clean aluminum (111) surface, ordered monolayer of the phosphonic acid C6H2F5O3P (R-PO(OH)2 → RPO3H* + ½ H2, R = pentafluorophenyl), 4.15 molecules per square nanometre, with 2 in the computational cell
functional: rev-vdW-DF2
remark: not checked against measurements
bare-substrate work function: 4.23 eV